Computed values

When Sr3Ru(CN)4 [Cm] is calculated with r²SCAN+rVV10, the formation energy with respect to competing phases is 117 meV per atom.
We ran r2SCAN on CePt5Si [P4/mmm] and found that its formation energy with respect to competing phases is 33 meV per atom and its density of states at the Fermi energy is 0.45 per eV per atom.
We ran HSE06+D3 on K2O [Pnma] and found that its formation energy with respect to competing phases is 7 meV per atom.
When monoclinic GeWO$_4$ [Cc] is calculated with r²SCAN+D4, the formation energy with respect to competing phases is 62 meV per atom.
When monoclinic AlRhV$_2$O$_8$ [Cm] is calculated with r2SCAN, the formation energy with respect to competing phases is 42 meV per atom.
We ran r2SCAN on orthorhombic Ca$_2$Pt$_3$ [Immm] and found that its formation energy with respect to competing phases is -3 meV per atom and its density of states at the Fermi energy is 0.28 per eV per atom.
We ran r2SCAN on cubic TiTaRu$_2$ [Fm$\bar{3}$m] and found that its formation energy with respect to competing phases is 29 meV per atom and its density of states at the Fermi energy is 0.78 per eV per atom.
We ran r²SCAN+rVV10 on orthorhombic KSrAs [Pnma] and found that its formation energy with respect to competing phases is -52 meV per atom.
We ran r2SCAN on LiMgPt3Zn [P3m1] and found that its formation energy with respect to competing phases is 18 meV per atom.
When hexagonal YPtP [P$\bar{6}$m2] is calculated with r2SCAN, the formation energy with respect to competing phases is -70 meV per atom and the density of states at the Fermi energy is 0.36 per eV per atom.
When rhombohedral (H$_3$O)PbI$_3$ [R3] is calculated with r2SCAN, the formation energy with respect to competing phases is 26 meV per atom.
When rhombohedral Li$_4$CdP$_2$ [R3m] is calculated with r²SCAN+rVV10, the formation energy with respect to competing phases is 35 meV per atom.
We ran r2SCAN on V2Mo2Os [R-3m] and found that its formation energy with respect to competing phases is 47 meV per atom and its density of states at the Fermi energy is 0.58 per eV per atom.
When tetragonal Nb$_3$Re [P4/mmm] is calculated with r2SCAN, the formation energy with respect to competing phases is 19 meV per atom and the density of states at the Fermi energy is 0.58 per eV per atom.
When KLaPd4 [F-43m] is calculated with r2SCAN, the formation energy with respect to competing phases is 33 meV per atom and the density of states at the Fermi energy is 0.29 per eV per atom.
We ran r²SCAN+rVV10 on tetragonal Ca$_2$PdH$_4$ [I4/mmm] and found that its formation energy with respect to competing phases is 38 meV per atom and its density of states at the Fermi energy is 0.14 per eV per atom.